1. ordered Sn0.25Si0.75 in R-3m, rhombohedral: HSE06 calculated minimum direct band gap 0.432 eV
2. AlNi3Pd3Fe in P-4m2, tetragonal: AM05 (remark: doubtful: it includes the strain energy of another functional's geometry) ΔH_f -0.3 eV atom⁻¹
3. TaWCo3Cu in R3m: MACE-MPA-0 (machine-learned potential) (remark: without LO-TO splitting) maximum zone-center phonon frequency (no LO-TO splitting) 368 1/cm
4. Mg3SeTe2 in P3m1, trigonal: PBE ε_s 8
5. SnSi5C6 in R3, rhombohedral: PBE (remark: doubtful: it includes the strain energy of another functional's geometry) ΔH_f 0.0 eV atom⁻¹
6. Ca2SnSb in Amm2, +0.8% biaxial strain in the (010) plane: PBEsol unit cell dimension a 4.256 Å, length of lattice vector b 4.678 Å, c 11.74 Å, volumetric mass density 4.555 g/cm3, nearest-neighbor distance averaged over all atoms 3.114 Å, shortest Ca nearest-neighbour distance 3.200 Å
7. HgSr in Pm-3m, cubic: MACE-MPA-0 (machine-learned potential) ΔH_f -0.5 eV atom⁻¹
8. c-zirconia: PBEsol orientationally averaged effective hole mass (harmonic average) 0.698 m₀, Voigt–Reuss–Hill shear modulus 110.3 GPa, Young's modulus (Voigt–Reuss–Hill average) 289.1 GPa, C11 548.9 GPa, C12 107.2 GPa; vs experiment: Young's modulus = 200 GPa (cubic, ceramic, 293 K), C11 = 410 GPa (cubic, single crystal), C12 = 110 GPa (cubic, single crystal, Y2O3-stabilised, 4-20 wt% Y2O3); ZrO2 (monoclinic, P21/c): shear modulus = 96.5 GPa
9. InNa3 in Fm-3m, cubic: PBEsol volumetric mass density 2.663 g/cm3, nearest-neighbor distance averaged over all atoms 3.339 Å, unit cell dimension a 7.710 Å, ⟨d_NN⟩ (In site, 8-fold coordination) 3.339 Å
10. Al2CuIr in P4mm, tetragonal: BLYP density of states N(E) averaged over approximately E_F ± 0.2 eV 0.472 states/eV per atom, average Fermi velocity 4.081 10⁵ m/s
11. 2H-WS2 in P63/mmc, -2.25% uniaxial strain along [11-20]: LDA frequency of the lowest Γ-point optical mode (negative values denote imaginary frequencies) 28.84 1/cm
12. SnZrO3 in R3m, +1% biaxial strain in the (0001) plane: PBEsol (remark: without LO-TO splitting) maximum zone-center phonon frequency (no LO-TO splitting) 564 1/cm
13. NbTa5N3 in Cm, monoclinic, +1% biaxial strain in the (001) plane: PET-MAD-S 1.6 (machine-learned potential) E_strain 2.442 meV/atom, average in-plane stress (σ_xx + σ_yy)/2 (tensile > 0) 2.827 GPa
14. ReRu in P3m1, -3% biaxial strain in the (0001) plane: PBEsol unit cell dimension a 2.644 Å, c 22.05 Å, volumetric mass density 17.87 g/cm3, nearest-neighbor distance averaged over all atoms 2.644 Å, shortest Re nearest-neighbour distance 2.644 Å, d_max from Re to its first coordination shell 2.770 Å
15. Bi3SbTe6 in R-3m: PBE+D3(BJ) ΔH_f -0.2 eV atom⁻¹
16. ordered BeS0.8Se0.2 in I-4m2, tetragonal: LDA C13 69.35 GPa, C33 168.1 GPa, C44 86.48 GPa, Hill-averaged Poisson ratio 0.224, isotropic aggregate V_P 8.141 km/s, polycrystalline shear wave velocity 4.856 km/s